1. BiCuCa [P4/nmm]: PET-OMat-S (machine-learned potential) lowest optical phonon at the zone centre (negative if imaginary) 34.80 cm⁻¹
2. VCrPt6 [P4/mmm]: GGA-PBEsol lowest optical phonon at the zone centre (negative if imaginary) 73.64 cm⁻¹
3. LuGaO3 [Pm-3m]: BEEF-vdW lowest optical phonon at the zone centre (negative if imaginary) -167.0 cm⁻¹
4. Sn2SeO5 [P-421c], on the lattice of Sn2SO5: GGA-PBEsol lowest optical phonon at the zone centre (negative if imaginary) 24.70 cm⁻¹
5. CaK2H4 [I4/mmm]: DFT-LDA lowest optical phonon at the zone centre (negative if imaginary) 80.81 cm⁻¹
6. Zn2Hg2SeTe3 [P3m1]: MACE-MPA-0 (machine-learned potential) lowest optical phonon at the zone centre (negative if imaginary) 22.75 cm⁻¹
7. Al4Ga2LuP7 [Imm2]: PET-OMAD-S (machine-learned potential) lowest optical phonon at the zone centre (negative if imaginary) -27.57 cm⁻¹
8. ε-iron monosilicide [P213], under 4 GPa pressure: PET-OMat-S (machine-learned potential) lowest optical phonon at the zone centre (negative if imaginary) 212.8 cm⁻¹